Calculated properties

Formula & Symmetry & Case & Functional & Remark & Result \\
\hline
C3NbSi2 & No. 156 & B_C defect (next to 1 Nb and 3 Si), 1 in 12 & PW91 & - & DOS near E_F (about ±0.4 eV) 0.328 states/eV per atom \\
AsLiMn & No. 129 & neutral Li_As defect, 24-atom cell & PBEsol & - & DOS near E_F (about ±0.4 eV) 0.544 states/eV per atom; spin polarization near the Fermi level -1.58 %; net spin magnetisation per cell 14.49 Bohr magnetons; maximum site-projected spin moment 2.338 Bohr magnetons \\
Bi2O2Te & I4/mmm & P substituting for O, 25% P & PBE & doubtful & DOS near E_F (about ±0.4 eV) 0.394 states/eV per atom \\
hexagonal AsPd2 & - & - & r2SCAN & - & DOS near E_F (about ±0.4 eV) 0.496 states/eV per atom \\
W3Mo2 & I4/mmm & neutral H interstitial, 25-atom cell & PBEsol & doubtful & DOS near E_F (about ±0.4 eV) 0.552 states/eV per atom \\
zinc blende BiGa & No. 216 & Sn_Bi defect, 1 in 16 & PBEsol & - & DOS near E_F (about ±0.4 eV) 0.186 states/eV per atom \\
MoTaTe4 & No. 187 & Cr_Mo defect, 1 in 4 & r²SCAN+rVV10 & doubtful: the cells may differ in a second way, such as a distortion that only some of them made, so their differences needn't come from the stated change & DOS near E_F (about ±0.4 eV) 0.389 states/eV per atom \\
ZrWN2 & P-6 & Bi substituting for Zr (3-fold site), 16.7% Bi & optB88-vdW & - & DOS near E_F (about ±0.4 eV) 0.202 states/eV per atom \\